First-principles data

surface reaction MoOCl4(ads) + AlH2(ads) → MoOCl3(ads) + AlH2Cl(ads) on Mo(110)
functional: rev-vdW-DF2
remark: this method puts whole depositions too far uphill
reaction energy for separately adsorbed reactants and products: -0.84 eV

the reaction CH3C(O)2CHC(CH2)O* + O* → CH3C(O)2CHC(CH)O* + OH* on Ru(10-15)
functional: rev-vdW-DF2
remark: not checked against measurements
reaction energy for separately adsorbed reactants and products: 0.81 eV

amorphous SiO2 with 4.1×10¹⁴ OH/cm², reaction phenol → OPh* + H* (by O-H scission, opening one of the surface's Si-O bonds), 1.45 nm² cell
functional: HSE06-D3(BJ)//r2SCAN+rVV10
remark: not checked against measurements; one patch of a glass that a learned potential made; the slab has a lower form
ΔE, separated reactants → adsorbed products: -0.86 eV